{"compound": "Si(100)-(2×1), with one H on each dimer atom", "system": "etch step (*Si)2SiBr2 + HBr(g) → (*Si)SiBr3 + *SiH (HBr breaking the Si-Si back bond; once the site has reacted with 1 HBr), 1.18 nm² cell", "method": "r²SCAN+rVV10", "length of the newly formed Si–Br bond in the product [Å]": 2.23, "length of the newly formed Si–H bond in the product [Å]": 1.48}